Computed values

Compound & Space group & Method & Enthalpy of formation [eV per atom] & observed \\
\hline
orthorhombic MgSO$_{4}$ & Pmn2$_{1}$ & LDA & -2.30 & MgSO4 (phase not stated): formation enthalpy -1278 kJ/mol (298 K) \\
orthorhombic Cs$_{3}$Na$_{3}$H$_{4}$F$_{2}$ & Amm2 & r2SCAN+D3(BJ)-ATM & -1.03 & - \\